Calculated properties

| formula | space group | method | V/N [Å³/atom] |
|---|---|---|---|
| Pb3V2O7 | I4/mmm | PBEsol | 12 |